DFT results

PBE+D3 predicts that celestine (SrSO4) [Pnma] has a calculated Eg^dir of 6.17 eV.
PBE+D3 gives monoclinic WO3 [P21/c] (remark: D3 may have made this false) a calculated Eg^dir of 1.52 eV. Experiment gives WO3 (P21/c) a smallest direct gap of 3.5 eV (direct optical gap, photoelectrochemical).